We ran BEEF-vdW on rescaled rev-vdW-DF2 geometries on the Si-terminated ZrSi2(021) slab with As substituted at one Si site 0.4 Å below the surface (axes c < a < b) (remark: the same calculation in rev-vdW-DF2 missed its lab check on pure metals) and found that its E_subst for As replacing Si, with μ(As) = E(AsH3, gas) − (3/2)E(H2, gas) and μ(Si) = E(solid Si) per atom is -1.81 eV and its segregation energy relative to the equivalent site 5.3 Å below the surface (negative if this site is favored) is -1.03 eV.